Computed values

Task: estimate the DFT-r2SCAN result for Ba$_{4}$HfSn$_{3}$O$_{12}$ (barium hafnium tin oxide) in Im$\bar{3}$m, cubic.
Answer: conduction-band effective mass 0.32 mₑ

Q: What does r2SCAN+rVV10 give for Ca2GeAsCl5 in P3m1?
A: The conduction-band effective mass is 0.14 mₑ.